DFT results

At the LDA level, the (010) surface of Ga3NPAs (Imm2) (7.4 Å film) shows an E_vac − E_CBM of 4.9 eV. According to BEEF-vdW, the (110) surface plane of Sr3BeN2O (P4/mmm) (slab thickness = 7.9 Å) has an E_vac − E_CBM of 2.4 eV. According to HISS, the (10-10) surface of PbSnSSe (R-3m) (6.0 Å film) has an E_vac − E_CBM of 4.0 eV. At the r²SCAN level, the (11-20) surface plane of GaBNP (P3m1) (slab thickness = 4.8 Å) shows an E_vac − E_CBM of 4.1 eV. At the rVV10 level, a nanosheet of GeI2 (R-3m) (1L nanosheet) shows an E_vac − E_CBM of 4.0 eV. At the HSE06 level, the (110) surface plane of Ca2Ni3O8 (C2/m) (slab thickness = 5.0 Å) shows an E_vac − E_CBM of 4.4 eV. According to r²SCAN, the (110) surface of Al2PSb (I-42d) (10.3 Å film) has an E_vac − E_CBM of 4.4 eV. At the LDA level, the (100) surface plane of tetragonal KBH4 (slab thickness = 7.0 Å) shows an E_vac − E_CBM of 1.5 eV. At the PBEsol level, a (11-20) film of HgAsP (about 9 Å thick (on the ordered crystal's own axes), with N for the outermost P) shows an E_vac − E_CBM of 4.5 eV. According to optB88-vdW, the (010) surface plane of LiC2HO2 (P-1) (slab thickness = 9.4 Å) has an E_vac − E_CBM of 3.6 eV. At the HISS+SOC level, the (001) surface of CsAuSe3 (C2/c) (7.1 Å film) shows an E_vac − E_CBM of 2.9 eV. According to r²SCAN+D3(BJ), a nanosheet of ordered As2S1.5Te1.5 (Cm) (number of layers: 2) (remark: doubtful) has an E_vac − E_CBM of 5.9 eV. At the HSE06 level, the (100) surface plane of KNaLaNbO5 (P4/nmm) (slab thickness = 5.8 Å) shows an E_vac − E_CBM of 1.9 eV. At the LDA level, the (11-20) surface plane of PbSnTe2 (R-3m) (slab thickness = 9.0 Å) shows an E_vac − E_CBM of 4.2 eV. According to PBEsol, the (001) surface plane of LiAlH4 (I41/a) (slab thickness = 13.0 Å) has an E_vac − E_CBM of 2.6 eV. According to HSE06, the (100) surface of Mg2C3 (C2/m) (14.0 Å film) has an E_vac − E_CBM of 2.8 eV.